DFT results

At the r2SCAN level, the (010) facet of Ga₂Lu (Cmmm, no. 65) (remark: on (010), with the saddle 0.25 eV below the gas) shows a barrier to splitting gaseous H2O in r2SCAN of 0.00 eV.

According to r2SCAN, the (100) facet of bismuth oxytelluride (I4/mmm, no. 139) (remark: on (100), with the saddle 0.24 eV below the gas) has a barrier to splitting gaseous H2O in r2SCAN of 0.00 eV.